Computed values

With r²SCAN+rVV10, we obtain for Ba₆RuPtPd₈Au₈ (No. 3) a near-Fermi-level density of states (DOS, window half-width ≈ 0.4 eV) of 0.387 states/eV per atom and a mixing energy relative to Ba₃PtPd₄Au₄ and Ba₃RuPd₄Au₄ in the P2 structure of -6.273 meV per atom.
Calculations on a (101̄0)-oriented surface of Sr₂Au₃Al₆ (No. 189) (t_film = 6.9 Å) with r²SCAN+SOC (remark: doubtful) yield a near-Fermi-level density of states (DOS, window half-width ≈ 0.2 eV) of 0.515 states/eV per atom.
With DFT (PBEsol), we obtain for CrSnS₂ (No. 2) a near-Fermi-level density of states (DOS, window half-width ≈ 0.4 eV) of 0.489 states/eV per atom and a maximum local spin moment of 2.380 μB.
With PET-MAD-S 1.6 (machine-learned potential), we obtain for a neutral Au vacancy (8-fold site) in Au8Ga2Sb (P-1) (33-atom cell, from the pure elements) a ΔE_f of -0.17 eV.